First-principles data

crystal & case & method & remark & result \\
\hline
substitutional F on the O site in the TiN(001)/m-ZrO2(010)/TiN(001) MIM stack, O-rich by 5.5 per nm² & interface 1, 2.0 Å from the electrode's outermost plane, site bonded to 1 Ti and 2 Zr, 9.2×10¹³ /cm² & GGA-PBEsol & one site in one model; not checked against measurements & E_f at the electrode's EF (F2 and O2 molecule references) -0.80 eV \\
substitutional F_O in a TiN(111)/o-Hf0.5Zr0.5O2/TiN(111) stack & interface 2, 1.4 Å from the electrode's outermost plane, site bonded to 2 Hf and 3 Ti, 6.3×10¹³ /cm² & HSE & one site in one model; the defect moves or rebonds away from this site; run without spin; not checked against measurements & E_f at the electrode's EF (F2 and O2 molecule references) 1.10 eV \\
interstitial H in a stack of amorphous HfO2 between TiN(001) electrodes with 5.2 extra O per nm² & distance 9.9 Å to the electrode's outermost atomic plane, interface 1, in the a-HfO2 layer, 8.6×10¹³ cm⁻² & HSE & one site in one model; includes a wider rearrangement of the stack; only one void was searched; not checked against measurements & E_f(EF,electrode) relative to molecular H2 -0.58 eV \\
substitutional N at the O site in an amorphous Al2O3 stack between W(110) electrodes with 6.2 extra O/nm² & interface 1, 1.2 Å from the electrode's outermost plane, site bonded to 1 Al and 3 W, 8.8×10¹³ /cm² & LAK & one site in one model; not checked against measurements & E_f at the electrode's EF (N2 and O2 molecule references) 2.15 eV \\
F_i in W(001)/o-Hf0.5Zr0.5O2/W(001) & 1.9 Å from the outermost atomic plane of the electrode at interface 1, 7.5×10¹³ cm⁻² & HSE & one site in one model; not checked against measurements & E_f(EF,electrode) relative to molecular F2 -4.31 eV \\
interstitial O in a stack of monoclinic HfO2(010) between Pt(111) electrodes & 2.9 Å inside the electrode from interface 1, 9.4×10¹³ per cm² & GGA-PBEsol & one site in one model; not checked against measurements & E_f(EF,electrode) relative to molecular O2 1.09 eV \\
H on O's site in a stack of amorphous HfO2 and amorphous SiO2 between TiN(001) electrodes with 1.7 more O per nm² & 2.1 Å from the electrode's outer plane at interface 1 (with the amorphous HfO2), at a site bonded to 2 Hf + 1 Ti, 8.6×10¹³ per cm² & HSE & one site in one model; not checked against measurements & E_f at the electrode's EF (H2 and O2 molecule references) 5.03 eV \\
N on O's site in a stack of monoclinic HfO2(010) between W(110) electrodes & 1.5 Å from the electrode's outer plane at interface 1, at a site bonded to 1 Hf + 2 W, 9.4×10¹³ per cm² & GGA-PBEsol & one site in one model; the defect moves or rebonds away from this site; includes a wider rearrangement of the stack; not checked against measurements & E_f at the electrode's EF (N2 and O2 molecule references) 1.79 eV \\
F on O's site in a stack of amorphous Al2O3 between TaN(001) electrodes & 2.0 Å from the electrode's outer plane at interface 1, at a site bonded to 2 Al + 1 Ta, 8.0×10¹³ per cm² & r²SCAN & one site in one model; not checked against measurements & E_f at the electrode's EF (F2 and O2 molecule references) 0.80 eV \\
an O vacancy in a stack of amorphous HfO2 between TaN(001) electrodes with 4.8 more O per nm² & 5.7 Å from the electrode's outer plane at interface 1, in the amorphous HfO2, at a site bonded to 3 Hf, 8.0×10¹³ per cm² & HSE & one site in one model; only metastable here; includes a wider rearrangement of the stack; not checked against measurements & E_f(EF,electrode) relative to molecular O2 6.10 eV; scavenging energy for moving this site's O into an existing N vacancy in the electrode (negative = favourable) 4.56 eV; O transfer energy from this site to the nearer interface (negative = favourable) 2.91 eV \\
Ta vacancy in a stack of monoclinic HfO2(001) between TaC(001) electrodes & interface 1, first electrode layer from the oxide, 5 carbon and 1 oxygen neighbours, N = 7.5×10¹³ cm⁻² & r²SCAN & one site in one model; not checked against measurements & formation energy at the electrode's Fermi level (against bcc Ta) 3.81 eV \\
Ti in place of Si in the a-SiO2 stack between Mo(110) electrodes, with an added 1.8 O/nm² & z = 2.5 Å from the electrode's outer plane, interface 1, 4 O coordination, 8.9×10¹³ cm⁻² & r²SCAN & one site in one model; includes another atom's leaving its site; includes a wider rearrangement of the stack; not checked against measurements & formation energy at the electrode's Fermi level (against hcp Ti and Si) -1.78 eV \\
O_N in the TiN(001)/a-Al2O3/TiN(001) stack with 5.2 excess O per nm² & 4.3 Å into the electrode, measured from interface 1, bonded to 6×Ti, 8.6×10¹³/cm² & HSE & one site in one model; not checked against measurements & E_f at the electrode's EF (O2 and N2 molecule references) -1.50 eV \\
W on Si's site in a stack of amorphous SiO2 between W(110) electrodes with 1.8 more O per nm² & z = 2.2 Å from the electrode's outer plane, interface 1, 4 O coordination, 8.8×10¹³ cm⁻² & LAK & one site in one model; the defect moves or rebonds away from this site; includes another atom's leaving its site; includes a wider rearrangement of the stack; not checked against measurements & formation energy at the electrode's Fermi level (against bcc W and Si) 2.46 eV \\
Ti3AlC(001)/a-HfO2/Ti3AlC(001) stack with an interstitial O & 1.8 Å from the outermost atomic plane of the electrode at interface 2, 7.2×10¹³ cm⁻² & HSE & one site in one model; run without spin; not checked against measurements & E_f(EF,electrode) relative to molecular O2 -5.28 eV \\
interstitial N in a stack of monoclinic HfO2(010) between Mo(110) electrodes & 1.4 Å from the electrode's outer plane at interface 1, 9.4×10¹³ per cm² & r²SCAN & one site in one model; not checked against measurements & E_f(EF,electrode) relative to molecular N2 -2.83 eV \\
La on Al's site in a stack of amorphous Al2O3 between Mo(110) electrodes & z = 2.7 Å from the electrode's outer plane, interface 1, 4 O coordination, 8.9×10¹³ cm⁻² & LAK & one site in one model; includes a wider rearrangement of the stack; not checked against measurements & formation energy at the electrode's Fermi level (against double hcp La and fcc Al) 0.02 eV \\